Calculated properties

Sc3SnCN (P-3m1), 119Sn Mössbauer spectrum | r²SCAN | isomer shift against CaSnO3 or SnO2 (Sn) 2.24 mm/s | quadrupole splitting (Sn) 3.09 mm/s | field gradient Vzz (Sn) -37.2 ×10²¹ V/m² | field gradient's asymmetry (Sn) 0.00